When Au migration by the vacancy mechanism in TiC (Fm-3m) (on C's site, paired with a vacancy of C) is calculated with r2SCAN (remark: not checked against measurements), the impurity–vacancy binding energy (positive if attractive) is 0.12 eV. When a cluster of 6 Fe atoms on the clean Ti termination of TiN(111) (unreacted on the surface) is calculated with RPBE (remark: the same calculation in r2SCAN+rVV10 missed its lab check; the slab's magnetism may be an artefact; its magnetic state differs between methods), the energy of the heaped or upright form less the flat-lying form is 0.34 eV. When the etch step (*N)2(*NH)Si(OH) + H2O(g) → (*N)2Si(OH)2···*NH2 (H2O adding across the Si-N back bond (to *NH)) on β-Si3N4(0001) slab capped with 6.0 OH/nm² and 6.0 NH/nm² (1.50 nm² supercell) is calculated with r2SCAN+rVV10 (remark: this method missed its lab check on barriers; the surface is metastable, as it has a lower form), the activation barrier relative to the adsorbed reactants is 2.00 eV, the transition-state energy relative to the separated reactants is 1.37 eV and the backward barrier is 0.48 eV. When the band of the bend of OH bonded to two Al (mixed with the bend of OH bonded to two Al and Hf; the lower in wavenumber of 2 such; 3 modes per cell) at the reacting site after the step O-H* + HfI4 → O-HfI3* + HI on surface-hydroxylated α-Al2O3(0001) with bridge-bonded OH at an areal density of 15.3 nm⁻² (1.4 nm² supercell) is calculated with r2SCAN+rVV10 (remark: such values missed their lab check in r2SCAN+rVV10; the product may have lower forms), the harmonic vibrational frequency of the band's lowest mode is 834 1/cm and the highest harmonic frequency in the band is 845 1/cm. When the reaction N-H* + MoOF4 → N-MoOF3* + HF on AlN(0001), with NH2 on three in four of the top Al atoms and NH3 on the rest (1.00 nm² cell) is calculated with optB88-vdW//r2SCAN+rVV10 (remark: not checked against measurements; other bonds change too; the polar slab has an unscreened field), the reaction energy from the separated reactants to the adsorbed products is -1.33 eV, the reaction energy to the fully separated products, referenced to the separated reactants is -0.63 eV and the desorption energy of the gaseous by-product is 0.70 eV. When a MoS2 nanosheet one layer thick, carrying 2.9 Cl adatoms per square nanometre (surface unit cell of 1.40 nm²) is calculated with r2SCAN+rVV10 (remark: a rebuilt layer, which a real surface needn't reach; this coverage is unstable against its neighbours, or a lower structure was missed), the shift of the vacuum level from the unmodified surface, relative to the potential deep in the slab is 0.42 eV. When a freestanding 0.93-nm-diameter nanowire oriented along the [110] direction of NbP (I4_1md, #109) (20 atoms/cell, cell formula Nb10P10) is calculated with r2SCAN (remark: this method missed its lab check on elements' work functions; partly reconstructed from the ideal cut; magnetic here, unlike the bulk, perhaps spuriously), the work function Φ is 4.05 eV. When an N vacancy near the interface of Si3N4 on the polar faces of GaN (6.0 Å into the GaN from interface 2, the N face, (000-1), of GaN against Si3N4, total charge +1, reaction: the N vacancy + H2 → 2 H on its cations) is calculated with HISS + transition-state theory with a kT/h prefactor (remark: one path at one site in one model; the H2 is bound to the site; not checked against measurements), the log10 of the backward rate constant in s⁻¹, including ZPE correction, at 125 °C is -13.8 and the log10 of the backward rate constant in s⁻¹, including ZPE correction, at 400 °C is -2.7.